Calculations on HoFe3Cu2 (P6/mmm) with PBEsol+U yield a mean density of states in a window of roughly ±0.2 eV centred on E<sub>F</sub> of 1.007 states/eV per atom, an electron spin polarization in an energy window around E<sub>F</sub> of -41.03 % and a maximum atom-resolved spin moment of 3.830 μ_B.
Calculations on CaAuCd<sub>3</sub> (I4mm) with DFT-PBEsol yield a cell volume per atom of 23.2 Å^3/atom.
Calculations on BiN<sub>2</sub>F<sub>5</sub> (Immm) with evGW0@r²SCAN yield a calculated lowest direct bandgap of 7.341 eV.
Calculations on K<sub>2</sub>IrBr<sub>6</sub> (Fm-3m) with PET-OMat-S (machine-learned potential) yield a formation energy from the elements of -1.08 eV atom⁻¹.
Calculations on CaBi<sub>2</sub>TiO<sub>6</sub> (R3) (external pressure of 8 GPa) with hybrid DFT (HSE06) yield a cell volume per atom of 13.0 Å^3/atom.
With DFT (r2SCAN), we obtain for Nb<sub>3</sub>FeCu (Fmmm) ((001)-plane biaxial strain: -2.25%, cell clamped out of plane) a nearest-neighbor distance averaged over all atoms of 2.435 angstrom, a d<sub>min</sub>(Nb–first shell) of 2.472 angstrom and a distance from Nb to its farthest first-shell neighbor of 3.215 angstrom.
With DFT-PBEsol, we obtain for TiNb<sub>3</sub>Co<sub>7</sub>Ag (R3m) a formation energy from the elements of -0.08 eV atom⁻¹.
Calculations on VAg3 (Pm-3m) with DFT-PBEsol yield a magnetization M of 0.86 μB/atom.
Calculations on Cu<sub>2</sub>ZnGa<sub>2</sub>S<sub>5</sub> (Cm) (-1.2% biaxial strain parallel to (010)) with DFT (r2SCAN) yield a harmonic average of the effective mass of holes over crystal directions of 0.727 m_0, a strain energy of 2.833 meV/atom and a mean in-plane stress (negative in compression) of -1.761 GPa.
With hybrid DFT (HSE06), we obtain for ZnSnHg<sub>4</sub>S<sub>2</sub>Se<sub>4</sub> (Cm) a formation energy from the elements of -0.34 eV atom⁻¹.
With MACE-MPA-0 (machine-learned potential), we obtain for Al<sub>4</sub>PAsSb<sub>2</sub> (Cm) (under uniaxial strain of -3% in the [001] direction) a cell volume per atom of 25.2 Å^3/atom.
Calculations on Hg<sub>2</sub>MgZnSe<sub>4</sub> (Fmm2) with DFT-PBEsol yield an energy per atom referenced to the I-4 atomic arrangement of 2.050 meV/atom.
With vdW-DF-cx, we obtain for LaFBr<sub>2</sub> (R3m) a harmonic average of the effective mass of holes over crystal directions of 0.885 m_0.
With DFT (r2SCAN), we obtain for Li<sub>2</sub>CN<sub>2</sub> (I4/mmm) (-0.5% biaxial strain parallel to (001)) an average electron effective mass of 0.72 m_0.
With PBEsol+DMFT, we obtain for Nb<sub>4</sub>P<sub>5</sub> (I4/m) a long-time d-shell moment in the paramagnet (maximum over sites) of 0.086 μ_B, a highest instantaneous on-site magnetic moment of the d electrons of 1.722 μ_B and a quasiparticle mass enhancement 1/Z of 1.091.
Calculations on UAs<sub>2</sub> (Pnma) with v2-sregTM yield a mean density of states in a window of roughly ±0.4 eV centred on E<sub>F</sub> of 1.005 states/eV per atom, an electron spin polarization in an energy window around E<sub>F</sub> of 80.50 % and a maximum atom-resolved spin moment of 1.970 μ_B. As measured, UAs2 (tetragonal, P4/nmm) has an ordered moment of 1.6 μB (for U, neutron diffraction).